Simulation summary

We ran PBE0-D3(BJ)//ωB97X-D3(BJ) on the gas-phase dissociative ionization e⁻ + IrCp(vtms)(CO) → Ir(vtms)(CO) + Cp⁺ + 2 e⁻ (vtms: vinyltrimethylsilane) (remark: not checked against measurements) and found that its thermochemical threshold energy at 0 K is 12.31 eV.
We ran PBEsol on HSE06 geometries on a mercury atom occupying a silicon lattice site (Hg_Si) in zinc-blende Si0.5Ge0.5 (an ordered alloy, charge 0, spin 1, about C3v symmetry, nucleus: Ge with 3 Si at 2.37 Å and 1 Hg at 2.49 Å, 4.23 Å from the atom with the most spin) (remark: the ground state is unsure) and found that its net spin on the atom (in its Voronoi cell) is 0.017 electrons.
When a surface N atom (bonded to 3 Al, and to C of the adsorbate; level with the adsorbate-free surface's top heavy atom) beside reacted W(CO)6 (split into C6O5W (on Al and N) and O (on Al)) on pristine AlN (10-10) facet (coverage 1.08 per nm²) is calculated with HSE06 ΔSCF on r2SCAN+rVV10 geometries (remark: its lab check passed, but had no case like this; other products may be lower), the core-level N 1s binding energy (from the vacuum level of the adsorbate-free surface, calibrated to one measured line) is 402.69 eV and the core-level N 1s binding-energy shift (relative to the substrate's own line) is 1.57 eV.
We ran r2SCAN with HSE06 band edges on an iron atom occupying a lithium lattice site (Fe_Li) in ferroelectric LiNbO3 [R3c, #161] (remark: this method missed its lab check on levels) and found that its zero phonon line (hole capture at charge +1) is 3.32 eV, its relaxation energy (hole capture at charge +1) is 0.80 eV, its mean phonon energy (hole capture at charge +1) is 73 meV, its lower bound on the Huang Rhys factor (hole capture at charge +1) is 10.9, its classical barrier to nonradiative capture (hole capture at charge +1) is 2.00 eV and its emission width at 300 K (hole capture at charge +1) is 0.60 eV.
We ran r2SCAN-D4//ωB97X-D3(BJ) on the product complex of the gas-phase ligand exchange Ti(N(CH3)2)2Cl2 + Al(CH3)3 → Ti(N(CH3)2)2(CH3)Cl + Al(CH3)2Cl (singlet) (remark: not checked against measurements) and found that its enthalpy at 298 K relative to the separated reactants is -91.4 kJ/mol.
When RuSi [Pm-3m, #221] (under a constant hydrostatic pressure of 4 GPa, in tension along [111], other stresses relaxed, stress and strain counted from the hydrostatic state) is calculated with RPBE (remark: past the first instability in r2SCAN), the true tensile stress (at 10% tensile strain) is 15.5 GPa, the true tensile stress (at 12.5% tensile strain) is 17.4 GPa, the true tensile stress (at 15% tensile strain) is 18.7 GPa, the true tensile stress (at 17.5% tensile strain) is 19.5 GPa, the true tensile stress (at 20% tensile strain) is 19.9 GPa and the true tensile stress (at 22.5% tensile strain) is 20.2 GPa.
We ran PBEsol on HfO2 + 6.25 at.% La (cation basis), orthorhombic Pbca, antipolar, with 1.56% of O sites empty to balance the dopant charge (clamped to the polar phase's (001) plane at -1% biaxial strain, in its own lowest orientation, one quasi-random Hf30La2O63 cell) (remark: not checked against measurements) and found that its theoretical band gap (counting any defect levels) is 3.62 eV.
When the reaction B-O-H* + InMe3 → B-O-InMe2* + CH4 (next cycle's ligand exchange; following O-H* + BCl3 → O-BCl2* + HCl and then O-BCl2* + H2O → O-BCl(OH)* + HCl and then O-BCl(OH)* + H2O → O-B(OH)2* + HCl; the grafted B is bonded to one O of the surface) on (101)-oriented alpha-cristobalite SiO2 with a silanol number of 4.9 OH/nm2 (all single silanols) (1.63 nm² cell) is calculated with transition-state theory on HSE06-D3(BJ)//r2SCAN+rVV10 (remark: r2SCAN+rVV10 missed its lab check on barriers), the log10 of the rate constant of crossing the barrier in s⁻¹ (from the adsorbed state, 300 °C) is 7.1 and the log10 of the rate constant of crossing the barrier in s⁻¹ (from the adsorbed state, 400 °C) is 7.9.
When the band of the bend of CH bonded to two C and three Mo (mixed with the bend of CH bonded to two C, Mo and Pt; the 3rd highest in wavenumber of 4 such; 2 modes per cell) at the reacting site after the step Pt(MeCp)Me3 → Pt(MeCp)Me2* + Me* on uncovered (110) face of molybdenum (1.1 nm² cell) is calculated with PBEsol (remark: not checked against measurements; other bonds also changed, which the equation doesn't show; the product may have lower forms), the infrared intensity (per cell, field normal to the surface) is 0.6 km/mol.
We ran ωB97M-V//ωB97X-D3(BJ) on the gas-phase dissociation SbMe2(NEtMe)⁺ → SbMe(NEtMe)⁺ + CH3 (remark: not checked against measurements) and found that its dissociation energy at 0 K is 1.63 eV.
When an interface-adjacent H interstitial in the Al2SiO5/GaN(0001) heterostructure (5.1 Å into the GaN from interface 2, the N face, (000-1), of GaN against Al2SiO5, bonded to 1 N at charge +1, bonded to 3 Ga at charge -1) is calculated with HISS (remark: one site in one model; the same calculation in HSE06 missed its lab check), the effective correlation energy U (charge 0) is -2.76 eV.
When the zirconium–zinc complex (Zr_Al–Zn_Al) in alpha-Al2O3 (charge -1, spin 1/2, about C1 symmetry, nucleus: Zr with 6 O at 1.96 to 2.23 Å, part of the defect and with the most spin) is calculated with HSE06 (remark: not checked against measurements), the quadrupole coupling eQVzz/h of ⁹¹Zr is -40.6 MHz and the field-gradient asymmetry η is 0.37.
We ran r2SCAN with semicore states on an O atom (bonded to 3 In and 1 Ga at 2.04 to 2.18 Å) in amorphous In-Ga oxide (In:Ga = 3:1) (defect-free, quenched sample 7) (remark: such values missed their lab check; a learned potential made the glass) and found that its quadrupole coupling C_Q of ¹⁷O is 1.13 MHz.
We ran r2SCAN+rVV10 on rev-vdW-DF2 geometries on an ordered monolayer of C6H6O (R-OH → RO* + H*, R = phenyl, H* on a surface anion) on adsorbate-free MgO(100) (remark: not checked against measurements; a small difference, which magnifies errors; at one density or more, protons moved, so the layer isn't quite the equation's product) and found that its reaction energy per added molecule (on going from 3.25 to 3.79 per nm², negative if favourable) is -1.1 eV and its reaction energy per added molecule (on going from 3.79 to 4.55 per nm², negative if favourable) is -0.6 eV.
We ran r2SCAN+rVV10 on Re on Sn's site in free-standing monolayer 1T-SnS2 (remark: a lower bound, as the guest's own compounds aren't counted; not checked against measurements) and found that its formation energy when neutral (Sn-rich, with Re from hcp Re) is 0.70 eV and its formation energy when neutral (S-rich, with Re from hcp Re) is -0.68 eV.
When the titanium–sulfur complex (Ti_Si–S_C) in 4H-SiC (4H polytype, charge +2, on the C site with 4 Si at 1.89 Å and the Si site with 4 C at 1.88 to 1.89 Å, atom: S with 3 Si at 2.19 Å and 1 Ti at 2.46 Å, part of the defect) is calculated with r2SCAN ΔSCF (remark: such values missed their lab check, which had only other elements), the core-level S 2p binding-energy shift (relative to S on C's site at charge +2) is -0.47 eV, the initial-state part of the S 2p shift (relative to S on C's site at charge +2) is -0.44 eV and the final-state (screening) part of the S 2p shift (relative to S on C's site at charge +2) is -0.03 eV.